Calculated properties

According to SCAN0, LiAgIn4Se6I2 (P1) (remark: doubtful: it includes the strain energy of another functional's geometry) has a mixing energy relative to AgIn2Se3I and LiIn2Se3I in the Cm structure of -0.445 meV/atom.